Calculated properties

DFT (LDA) predicts that Bi substituting for Pb (site 7 of 9) in Pb5Ge3O11 (space group P3) (1 in 15) (remark: doubtful) has a ΔE_sub of 1.4 eV.
PET-OMAD-S (machine-learned potential) predicts that Ga substituting for B in W2B (space group I4/mcm) (1 in 8) has a ΔE_sub of 2.3 eV.
DFT (PBEsol) predicts that C substituting for N in V3AsN (space group Cmcm) (1 in 6) has a ΔE_sub of 1.4 eV.
WC predicts that Cl substituting for Se in wurtzite MgSe (space group P63mc) (1 in 18) (remark: doubtful: it includes the strain energy of another functional's geometry) has a ΔE_sub of 1.0 eV.
DFT (r2SCAN) gives lithium replacing magnesium (Li_Mg) (4-fold site) in magnesium boron nitride (space group P4/mmm, #123) (1 in 24) a ΔE_sub of 1.7 eV.
PET-MAD-S 1.6 (machine-learned potential) predicts that sulfur replacing selenium (S_Se) in Ga2Se2Te (space group I41md, #109) (1 in 12) has a ΔE_sub of -0.2 eV.
hybrid DFT (HSE06) predicts that Cu substituting for Ti in TiS (space group P63/mmc) (1 in 18) (remark: doubtful: it includes the strain energy of another functional's geometry) has a ΔE_sub of 2.8 eV.
DFT (r2SCAN) gives Si substituting for Al (site 2 of 2) in Ga2Al3P5 (space group C2) (1 in 9) a ΔE_sub of 2.1 eV.
hybrid DFT (HSE06) predicts that iron replacing platinum (Fe_Pt) (next to 8 Co, 2 Nb and 2 Ti) in Pt3Co6NbTi2 (space group Pm, #6) (1 in 6) (remark: doubtful: it includes the strain energy of another functional's geometry) has a ΔE_sub of -5.4 eV.
DFT (PBEsol) predicts that tin replacing arsenic (Sn_As) (site 3 of 5) in Ga2In6As5Sb3 (space group Pm, #6) (1 in 10) has a ΔE_sub of 0.8 eV.
DFT (r2SCAN) gives Si substituting for Sb in A15 V3Sb (space group Pm-3n) (1 in 8) a ΔE_sub of -0.9 eV.
MACE-MPA-0 (machine-learned potential) gives Ni substituting for Fe in FePt3 (space group P4/mmm) (1 in 8) a ΔE_sub of 0.5 eV.
PET-MAD-S 1.6 (machine-learned potential) gives indium replacing gallium (In_Ga) (site 4 of 5) in Al3Ga5N5P3 (space group P3m1, #156) (1 in 15) a ΔE_sub of 1.7 eV.
r²SCAN+rVV10 predicts that tin replacing phosphorus (Sn_P) in CuNaCsP (space group P21/m, #11) (1 in 8) has a ΔE_sub of 1.9 eV.
r²SCAN+rVV10 gives antimony replacing hafnium (Sb_Hf) in cubic hafnium(IV) nitride (space group I-43d, #220) (1 in 12) (remark: doubtful: it includes the strain energy of another functional's geometry) a ΔE_sub of 7.8 eV.
vdW-DF3-opt1 predicts that Ga substituting for Al (site 2 of 3) in InAl3B2As6 (space group P1) (1 in 6) (remark: doubtful: it includes the strain energy of another functional's geometry) has a ΔE_sub of 0.4 eV.
r²SCAN+D3(BJ)-ATM gives sulfur replacing oxygen (S_O) (site 1 of 4) in Ga4CaO7 (space group C2/c, #15) (1 in 14) a ΔE_sub of 3.0 eV.
hybrid DFT (HSE06) gives Si substituting for Ga in Sc2Cu3Ga (space group R-3m) (1 in 4) a ΔE_sub of -0.2 eV.
rev-vdW-DF2 predicts that copper replacing nickel (Cu_Ni) in NiSr2Si3 (space group Pmm2, #25) (1 in 4) (remark: doubtful: it includes the strain energy of another functional's geometry) has a ΔE_sub of 0.3 eV.
DFT (r2SCAN) predicts that Mo substituting for Fe in CaFe6Ge6 (space group P6/mmm) (1 in 18) (remark: doubtful: it includes the strain energy of another functional's geometry) has a ΔE_sub of -0.3 eV.
DFT (r2SCAN) gives iodine replacing tellurium (I_Te) (site 1 of 2) in Sn5Te6 (space group C2/m, #12) (1 in 18) a ΔE_sub of -0.6 eV.
DFT (PBEsol) gives gold replacing silicon (Au_Si) in K2NiF4-type dicalcium silicate (1 in 5) a ΔE_sub of 11.0 eV.
DFT (PBEsol) predicts that In substituting for Zr (15-fold site) in Mn5Si3-type Zr5Si3 (space group P63/mcm) (1 in 20) has a ΔE_sub of 1.8 eV.
PET-OMat-S (machine-learned potential) gives Ta substituting for V in VNi3Se4 (space group P-43m) (1 in 4) a ΔE_sub of 0.2 eV.